Simulation summary

Compound; Symmetry; Method; Average DOS within approximately ±0.4 eV of the Fermi level [states/eV per atom]
Re2W2S7Te; Pm; HSE06+D3(BJ); 0.338